[PBEsol] low-cristobalite SiO2(101) (single-silanol coverage: 4.9 nm⁻²), band of the O-H stretch of hydrogen-bonded OH bonded to Si (the lower in wavenumber of 2 such; one mode per cell) at the reacting site after the step O-SiMe3* + SiH(NMe2)3 → O-SiH(NMe2)2* + SiMe3(NMe2) (earlier: SiMe3(NMe2) binds at O-H and loses NMe2 as HNMe2), cell area 1.6 nm² (remark: such values missed their lab check in r2SCAN+rVV10; the product may have lower forms): harmonic wavenumber = 2168 cm⁻¹